DFT results

[r²SCAN] Al2CS [P-4m2, No. 115]: unit cell dimension a = 3.440 Å, cell length c = 5.124 Å, density = 2.684 g/cc, mean NN distance = 2.066 Å
[r²SCAN] MoPd2Au2 [P-3m1, No. 164]: unit cell dimension a = 2.807 Å, cell length c = 11.80 Å, density = 14.49 g/cc, mean NN distance = 2.756 Å